Calculated properties

Calculations on F16 Sb2 Xe1 (space group P-1, No. 2) with r2SCAN+rVV10 yield an electric field gradient V_zz at Xe of -59.9 ×10²¹ V/m², an EFG asymmetry parameter η at the Xe site of 0.02, an unsigned quadrupole coupling constant (QCC) of Xe of 165 MHz and a highest nuclear quadrupole resonance frequency of xenon of 82.6 MHz.
With DFT (r2SCAN), we obtain for Ca1 Pd5 Sb3 (space group Cmcm, No. 63) a theoretical VBM–CBM gap of 0.00 eV.
With DFT (r2SCAN), we obtain for 2-manganese tetraphosphide (space group P-1, No. 2) a C11 of 344 GPa, a C12 of 85.3 GPa, a C13 of 38.2 GPa, a C22 of 320 GPa, a C23 of 33.6 GPa and a C33 of 319 GPa.
Calculations on Cr1 Fe1 Mn2 (space group P4/mmm, No. 123) with DFT (r2SCAN) yield an absorption cross section per unit volume of a small sphere in water from 400 to 700 nm of 8.8 μm²/μm³ and an absorption cross section per unit volume of a small sphere in water from 700 to 1350 nm of 4.7 μm²/μm³.
With DFT (r2SCAN), we obtain for Ca2 Ga3 Mg1 Pt4 (space group P-4m2, No. 115) a real part of the dielectric function at 633 nm of -9.0 and an imaginary permittivity ε″ at 633 nm of 14.
With hybrid DFT (HSE06), we obtain for CsMgTiF6 (space group Imma) a theoretical direct band gap of 3.24 eV.
With hybrid DFT (HSE06), we obtain for Br5 Fe1 K1 Li1 (space group C2/c, No. 15) a size of the largest magnetic moment inside any iron atomic sphere of 3.93 μ_B and a size of the largest magnetic moment inside any bromine atomic sphere of 0.13 μ_B.
Calculations on Mn4 Nb1 Pt1 (space group F-43m, No. 216) with DFT (r2SCAN) yield a per-atom electron population of the occupied Nb(4d) states of 4.4, a mean energy of the filled niobium 4d states measured from the Fermi level of -2.40 eV, a per-atom electron population of the occupied Mn(3d) states of 5.8, a mean energy of the filled manganese 3d states measured from the Fermi level of -2.55 eV, a per-atom electron population of the occupied Pt(5d) states of 8.9 and a mean energy of the filled platinum 5d states measured from the Fermi level of -3.77 eV.